First-principles data

LAK run on Al4HfTiO10 (Amm2), +2.4% biaxial strain in the (001) plane finished: electron effective mass m* = 3.83 m₀